Crystal  System  Functional  Remark  Formation energy (charge -1) [eV]
amorphous InGaZnO4 (quenching rate = 3 K/ps) with one O atom replaced by F  O site originally coordinated by Zn (1.97 Å) and three In (2.10, 2.27, 2.45 Å), EF at the CBM, referenced to ½F2 and ½O2  DD-PBE0  a learned potential made the glass; not checked against measurements; one site in one model; includes a lasting rearrangement of the glass  -0.67